| Formula | Symmetry | System | Method | Remark | Result | observed |
|---|---|---|---|---|---|---|
| rhombohedral GeSnSeTe | R3m | - | PET-OMat-S (machine-learned potential) | - | B$_{0}$ 29 GPa | - |
| monoclinic ordered Si$_{0.75}$Ge$_{0.25}$O$_{2}$ | C2 | - | HSE06@PBE | - | theoretical band gap 6.55 eV | - |
| WTiSe$_{3}$Te | - | two-dimensional crystal, +0.75% in-plane biaxial strain | PET-OMat-S (machine-learned potential) | - | strain-induced change in total energy 1.113 meV per atom; mean in-plane 2D stress (positive = tensile) 0.692 N/m | - |
| ordered PbS$_{0.5}$Se$_{0.5}$ | - | two-dimensional crystal, +1% in-plane biaxial strain | vdW-DF-cx | doubtful | ionization potential 4.49 eV | - |
| InGa4 | P4/nbm | - | PBEsol | - | volume per atom 20.1 Å³/atom | - |
| monoclinic Sb$_{3}$V$_{3}$N$_{8}$ | Pm | - | PBE | - | theoretical band gap 0.72 eV | - |
| cubic MnPtGa | F$\bar{4}$3m | at the lattice parameters of MnPtSb | r²SCAN | without LO-TO splitting | highest optical phonon frequency at Γ 166 1/cm | - |
| InGaAl2N4 | P3m1 | - | PBEsol+D3 | - | average electron effective mass 0.20 m₀ | - |
| trigonal Cu$_{2}$InAlO$_{4}$ | P$\bar{3}$m1 | at the lattice parameters of Cu$_{2}$GaAlO$_{4}$ | r²SCAN+rVV10 | doubtful | directional harmonic mean hole mass ⟨1/m$_{h}$*⟩⁻¹ 0.893 m₀ | - |
| Cr2SeTe | Amm2 | - | LDA | - | theoretical band gap 0.00 eV | - |
| monoclinic Ru$_{3}$AuAlB$_{7}$ | Pm | (001) biaxial strain, ε = +1% | PET-MAD-S 1.6 (machine-learned potential) | - | strain-induced change in total energy 2.666 meV per atom; mean in-plane stress (negative in compression) 1.735 GPa | - |
| ordered In0.5Ga0.5AlSe3 | Pm | +4.5% shear deformation between [001] and [010] | PBEsol | - | directional harmonic mean hole mass ⟨1/m$_{h}$*⟩⁻¹ 0.750 m₀; strain-induced change in total energy 0.385 meV per atom; shear stress τ 0.096 GPa | - |
| trigonal Cu$_{3}$Zn$_{3}$OS$_{5}$ | P3m1 | under 1 GPa | PBE+D3(BJ) | - | (V − V$_{0}$)/V$_{0}$ -2.257 % | - |
| trigonal ordered Cd$_{0.5}$Zn$_{0.5}$S | P3m1 | (0001) biaxial strain, ε = +1% | PBEsol | - | lattice parameter a 3.977 Å; lattice parameter c 12.96 Å; mass density 4.524 g/cm³; nearest-neighbor distance averaged over all atoms 2.395 Å; shortest S nearest-neighbour distance 2.318 Å; longest S bond length in the first coordination shell 2.518 Å | - |
| ZrTi3Si2Ge2 | Pm | at 8 GPa | PBE | - | density of states N(E) averaged over approximately E$_{F}$ ± 0.2 eV 0.390 states/eV per atom | - |
| cubic MgHF | F$\bar{4}$3m | - | GW (G0W0@PBE) | - | theoretical minimum vertical band gap 7.073 eV | - |
| monoclinic Sc$_{5}$InAlN$_{7}$ | Cm | (001) biaxial strain, ε = -1.6% | PBEsol | - | average electron effective mass 0.42 m₀ | - |
| TaNbN | P3m1 | - | r²SCAN | - | density of states N(E) averaged over approximately E$_{F}$ ± 0.2 eV 0.404 states/eV per atom; Fermi velocity averaged over the Fermi surface 6.234 10⁵ m/s | - |
| orthorhombic NaCdSb | Pnma | (001) biaxial strain, ε = +0.8% | PBEsol | - | strain-induced change in total energy 0.316 meV per atom; mean in-plane stress (negative in compression) 0.394 GPa | - |
| trigonal LaLuO$_{3}$ | P$\bar{3}$m1 | under 3 GPa | PBE0@PBE | - | theoretical minimum vertical band gap 6.243 eV | LaLuO3 (perovskite, Pnma) at ambient pressure: optical gap = 5.6 eV |
| monoclinic HfSSe | P2/m | - | vdW-DF-cx | - | theoretical band gap 0.38 eV | - |
| monoclinic CsCrP$_{2}$Se$_{7}$ | C2 | - | PBE | - | theoretical band gap 0.76 eV | - |
| CuPt-ordered In$_{0.5}$Ga$_{0.5}$Sb | - | under 2 GPa | MACE-MPA-0 (machine-learned potential) | - | volume per atom 31.6 Å³/atom | - |
| orthorhombic TiRuNi$_{2}$Si$_{8}$ | Cmmm | - | PET-OMat-S (machine-learned potential) | - | formation energy per atom -0.30 eV per atom | - |